## Cu2GeO2 (space group No. 15)
PBEsol results
lowest optical phonon at the zone centre (negative if imaginary): 40.70 cm⁻¹
mean electronic relative permittivity: 9.634
long-wavelength refractive index (mean over directions): 3.104

## calcium scandium copper germanide (CaScCu2Ge2) (space group No. 164)
r²SCAN results
calculated band gap: 0.0 eV